First-principles data

- phenol adsorbed on α-cristobalite SiO2(101) with 4.9 single silanols per nm², coverage 0.61 per nm², intact: r²SCAN+rVV10 adsorbate charge state from Bader charge analysis (net charge, electron gain negative) 0.03 e, vacuum level shift upon adsorption -0.10 eV
- solid Al2(C5H10N)2H4 (C5H10N has SMILES C1CC[N-]CC1), molecular crystal, space group P21/c, 2 formula units per primitive cell: r²SCAN-D4//rev-vdW-DF2 (remark: the same calculation in rev-vdW-DF2 missed its lab check on differences between like compounds; melting and decomposition are ignored; this method overstates metal-organics' vapor pressures, on average over tenfold; a very soft mode may overstate the entropy and pressure) decimal logarithm of the saturated vapour pressure in Pa at 25 °C 0.2, decimal logarithm of the saturated vapour pressure in Pa at 75 °C 2.5, decimal logarithm of the saturated vapour pressure in Pa at 125 °C 4.1, decimal logarithm of the saturated vapour pressure in Pa at 175 °C 5.5, temperature at which the vapour pressure of the solid reaches 1 Torr 340 K
- decomposition of surface-bound ZnCl2 to surface-bound ZnCl and chlorine adatom on Co(0001): r²SCAN+rVV10//rev-vdW-DF2 (remark: this method puts whole depositions too far uphill) ΔE_rxn (species adsorbed separately) -0.77 eV
- CoCp2 adsorbed on amorphous InGaZnO4 with 6.9 OH per nm², coverage 0.86 per nm², intact: HSE06-D3//r²SCAN+rVV10 (remark: not checked against measurements; the program warned about an electronic state; the gap nearly closes, so it's sensitive to the cell and method; one small patch, and a learned potential made the glass; the surface is metastable, as it has a lower form) E_ads (negative for stable adsorption) -0.91 eV
- clean Cu(111), F atom (bonded to 3 Cu of the surface) of reacted GeF4 (split into F3Ge (on Cu) and F (on Cu)), coverage 1.14 per nm²: r²SCAN ΔSCF on r²SCAN+rVV10 geometries (remark: its lab check passed, but had no case like this; other products may be lower) F 1s binding energy (referenced to the Fermi level, calibrated to one measured line) 683.07 eV
- hafnon (HfSiO4), interstitial H atom (H_i), net spin 0 μB at charge +1 and 1 μB at charge 0: DD-r²SCAN (remark: one charge is never the lowest (negative U); the carrier changes its orbital on the way; one vibration describes it poorly; from an extrapolated curve; such barriers missed their lab check, and real ones can be far lower) classical electron capture barrier at charge +1 from the configuration coordinate diagram 0.49 eV
- amorphous Si3N4 film surface with NH2 and NH site densities of 4.3 and 4.3 nm⁻², respectively, reaction N-H* + Ru(dmpd)2 → N-Ru(dmpd)* + Hdmpd (Ru(dmpd)2 = bis(2,4-dimethylpentadienyl)ruthenium) at a full inhibitor layer of acetylacetone (enol) (bound by Hacac + NH2* → C5H7O2* + NH3; 3.4 per nm²), less one molecule per cell,, 1.16 nm² cell: r²SCAN+rVV10 (remark: not checked against measurements; a higher saddle may lie on the way; its edge-sharing tetrahedra may be unusually reactive; one patch of a glass that a learned potential made; the slab has a lower form) transition-state energy referenced to the reactants at infinite separation 1.83 eV, transition-state energy relative to the adsorbed state 2.69 eV, inhibitor-induced shift in transition-state energy (inhibited minus uninhibited surface, each at its best site) 1.54 eV
- Cu 3-atom cluster on dimerized Si(100)-(2×1) carrying a single Cl on every dimer atom, lowest heaped or upright form: r²SCAN+rVV10 (remark: an atom lies within the surface) shortest Cu-Cu internuclear distance in the cluster 2.35 Å, d_min(Cl_surf) 2.23 Å, total Bader charge of the cluster 0.14 e, Σm_Hirshfeld over the cluster atoms (spin only) 0.2 μB, E_adh (vs. isolated cluster at its as-adsorbed geometry, positive if bound) 4.04 eV